Calculated properties

Sr5MgIn4, (110) film, about 9 Å thick; r²SCAN; electron work function 3.2 eV
V3Mo2Rh(110) surface (P4/mmm), t_film = 6.4 Å; GGA-PBEsol; electron work function 4.8 eV
V2MoFe(110) surface (Fm-3m), t_film = 6.2 Å; GGA-PBEsol; electron work function 4.8 eV
Ti6ZnAs2(10-10) surface (P-62m), t_film = 17.8 Å; DFT-LDA; electron work function 4.0 eV